compound & symmetry & system & theory & computed band-gap energy [eV] \\
\hline
La2CuSi2 & C2/m & (010) surface, 4.2 Å film & DFT (PBEsol) & 0.00 \\
tetragonal Mn5VTa4(101) surface & P4/mmm & t_film = 5.9 Å & HSE06 hybrid DFT & 0.00 \\